Calculated properties

wurtzite GaN [P63mc], Cr on Ga's site, charge 0, spin 3/2, about C1 symmetry, nucleus: Ga with 4 N at 1.95 to 1.96 Å, 3.2 Å from the atom with the most spin, mean of 2 alike
functional: r2SCAN on HSE06 geometries
remark: the isotropic part lacks core polarization; in a test radical the isotropic part was over 25% off the all-electron value
⁶⁹Ga isotropic hyperfine coupling: 29.2 MHz
Ga-69 dipolar hyperfine constant A_dip (A∥ = A_iso + 2A_dip): 1.38 MHz

InGaZnO4 [P2/m], interstitial N, Ga and Zn ordered in rows, charge +1, spin 1, about Cs symmetry, nucleus: Ga with 5 O at 1.87 to 2.11 Å, 2.59 Å from the atom with the most spin
functional: DD-PBE0 on HSE06 geometries
remark: this charge is never the stable one; the isotropic part lacks core polarization
⁶⁹Ga isotropic hyperfine coupling: 17.0 MHz
Ga-69 dipolar hyperfine constant A_dip (A∥ = A_iso + 2A_dip): 2.15 MHz

monoclinic gallium sesquioxide, point defect Vac_Ga, charge -1, spin 1, on the Ga site with 4 O at a mean 1.84 Å, about C2h symmetry, nucleus: Ga with 4 O at 1.82 to 1.88 Å, 3.24 Å from the atom with the most spin, mean of 4 alike
functional: PBEsol on HSE06 geometries
remark: the isotropic part lacks core polarization
⁶⁹Ga isotropic hyperfine coupling: -2.39 MHz
Ga-69 dipolar hyperfine constant A_dip (A∥ = A_iso + 2A_dip): 0.19 MHz